Simulation summary

1. Rb<sub>5</sub>Li<sub>4</sub>CuMg<sub>2</sub>Zn<sub>3</sub>TeS<sub>9</sub> (P1): r²SCAN+rVV10 modulus of rigidity 19 GPa, Young's modulus of elasticity 49 GPa